Crystal; Symmetry; System; Functional; Net magnetic moment [μB per atom]
Fe4STe3; I4mm, no. 107; 6 GPa; DFT (LDA); 0.88